| compound | symmetry | system | theory | remark | result |
|---|---|---|---|---|---|
| Co2ZnSn | P4/mmm | no spin | MS2 | - | density of states within about 0.4 eV of the Fermi level 0.606 states/eV per atom |
| trigonal Hg₃S₂Se | P3m1, No. 156 | - | Stillinger-Weber (force field) | without LO-TO splitting | top optical phonon 344 cm-1 |
| CeHf | R-3m | - | PET-OMat-S (machine-learned potential) | without LO-TO splitting | top optical phonon 100 cm-1 |
| MnB2 | P6/mmm | -1.5% biaxial strain in the (0001) plane | SevenNet-l3i5 (machine-learned potential) | - | energy relative to the unstrained cell 4.996 meV/atom; mean in-plane stress, positive in tension -7.375 GPa |
| cubic lutetium dihydride | - | -2% (001) biaxial strain | PBEsol | - | lowest optical phonon at the zone centre (negative if imaginary) 1026 cm⁻¹ |
| monoclinic AlBP₂ | C2/m, No. 12 | under 4 GPa | optB88-vdW | - | volume 14.3 Å³/atom |
| tetragonal MoGeSi | I4mm, No. 107 | +2% (001) biaxial strain | PET-MAD-S 1.6 (machine-learned potential) | - | volume 14.6 Å³/atom |
| cubic FeTiSr₂O₆ | Fm3̄m, No. 225 | - | LAK | doubtful | net moment 0.40 μB/atom |